Computed values

Within r²SCAN+U, WV4Ta2Ti3O20 in Cmmm is found to have a bulk modulus of 230 GPa. Within r²SCAN+rVV10, ZnAg2SiTe4 in I-4 (temperature: 300) is found to have a lattice thermal conductivity along c at 300 K by the Boltzmann equation in r2SCAN of 0.95 W/(m K). Be2GeSiN4 in Pmn21 was studied in G0W0 with spin-orbit coupling, where its calculated band gap equals 6.50 eV. YAsSe in Pnma was studied in DFT-r2SCAN, where its formation energy equals -1.66 eV per atom. Within r²SCAN+U, NbCo2La3O9 in P21/c is found to have a calculated least direct gap of 2.78 eV. NiZr(BO3)2 in R-3 was studied in DFT-r2SCAN, where its volume equals 9.7 Å³ per atom. KTiO2 in R-3m was studied in DFT-r2SCAN (remark: the magnetic order is undecided), where its net magnetic moment equals 0.00 μB per atom. nickel beryllide (NiBe) in Pm-3m was studied in DFT-r2SCAN, where its density equals 6.48 g/cm³, its energy above competing phases equals -81 meV/atom, its cohesive energy equals 4.69 eV/atom and its states at Fermi level equals 0.53 per eV per atom. In experiments on it, the density is 6.25 g/cm³ (B2). Within r²SCAN+rVV10, Al2TiRb2P4 in P42/mcm is found to have a volume of 25.1 Å³ per atom. Al2RhSc in Cmcm was studied in DFT-PBEsol, where its density equals 5.00 g/cm³, its energy above competing phases equals 52 meV/atom and its states at Fermi level equals 0.63 per eV per atom. SrSbO2I in Cmcm was studied in Meep, on r²SCAN+rVV10 with the gap of HSE06, where its wire-grid extinction ratio at 193 nm equals 37.0 dB and its wire-grid transmittance at 193 nm equals 22 %. VRhSr2O6 in I4/m was studied in DFT-HSE06, where its calculated least direct gap equals 1.67 eV.